* MgTa2Sn (P4/mmm): rMS-RPBEl E_form 0.11 eV per atom
* PtNiCu2 (I-4m2): DFT (r2SCAN) E_form -0.07 eV per atom
* SnPbS2 (No. 6): DFT (LDA) E_form -0.58 eV per atom
* TiRe2Mo (No. 225): WC E_form -0.31 eV per atom
* WMo2Pt (No. 131): DFT-PBEsol E_form -0.10 eV per atom
* ScAgS2 (No. 5): vdW-DF3-opt1 E_form -1.37 eV per atom
* SrLiO2 (No. 123): MACE-MPA-0 (machine-learned potential) E_form -2.04 eV per atom
* Li2LuAlO4 (No. 121): DFT (r2SCAN) E_form -3.04 eV per atom
* InGa6N4Sb3 (No. 8): MACE-MPA-0 (machine-learned potential) E_form -0.02 eV per atom
* Hg4S2SeTe (No. 8): DFT-PBEsol E_form -0.09 eV per atom
* In2Ga2TeSe5 (No. 8): rVV10 E_form -0.46 eV per atom
* MgCu2GeTe4 (No. 121): DFT (LDA) E_form -0.23 eV per atom
* TiVC (No. 109): r²SCAN-L E_form -0.59 eV per atom
* ScRhS (No. 216): MACE-MPA-0 (machine-learned potential) E_form -0.90 eV per atom
* SrLaAgSn (No. 216): DFT-PBEsol E_form -0.53 eV per atom
* AuSb (No. 139): DFT (r2SCAN) E_form 0.00 eV per atom